* SrNbSi₂O₇ (C2): r2SCAN mean local plus induced spin moment per Nb atom 1 Bohr magnetons
* La₂NiO₄ (I4/mmm): r2SCAN mean local plus induced spin moment per Ni atom 1.81 Bohr magnetons
* NaEuPS₄ (P2₁/m): r2SCAN+U mean local plus induced spin moment per Eu atom 6.98 Bohr magnetons
* CsTlCo₂Cl₆ (C2/c): r2SCAN+U+rVV10 mean local plus induced spin moment per Co atom 3 Bohr magnetons
* CuZnRuO₄ (Imma): r2SCAN mean local plus induced spin moment per Cu atom 0.85 Bohr magnetons, mean local plus induced spin moment per Ru atom 1.91 Bohr magnetons
* Mn2Rh2O7 (Fd-3m): r2SCAN mean local plus induced spin moment per Mn atom 2.99 Bohr magnetons
* ZnMnGeO4 (Pnma): r2SCAN+U mean local plus induced spin moment per Mn atom 5 Bohr magnetons
* VMnSi (P6̄2m): r2SCAN mean local plus induced spin moment per V atom 0.44 Bohr magnetons, mean local plus induced spin moment per Mn atom 2.5 Bohr magnetons
* double perovskite Sr₂TbRuO₆: r2SCAN mean local plus induced spin moment per Ru atom 2.92 Bohr magnetons
* wolframite-type MnReO4 (P2/c): r2SCAN mean local plus induced spin moment per Mn atom 4.58 Bohr magnetons, mean local plus induced spin moment per Re atom 0.75 Bohr magnetons
* Ca₃Fe₂O₅Br₂ (I4/mmm): r2SCAN mean local plus induced spin moment per Fe atom 4.58 Bohr magnetons
* NiTiMoO6 (P42nm): r2SCAN+U mean local plus induced spin moment per Ni atom 2 Bohr magnetons
* FeRhSbO₆ (P3̄1c): r2SCAN mean local plus induced spin moment per Fe atom 7.18 Bohr magnetons
* IrF₄ (P2₁/c): r2SCAN+rVV10 mean local plus induced spin moment per Ir atom 1 Bohr magnetons
* CsYMnTe₃ (Cmcm): r2SCAN mean local plus induced spin moment per Mn atom 4.9 Bohr magnetons
* La₂MnN₃ (Immm): r2SCAN mean local plus induced spin moment per Mn atom 3.79 Bohr magnetons